Task: estimate the HSE12s result for Ca6InGaO2 in #225 (remark: doubtful: the cell and its end members may not have kept one structure).
Answer: E_mix (ref. Ca3InO and Ca3GaO, both Pm-3m) 2.359 meV per atom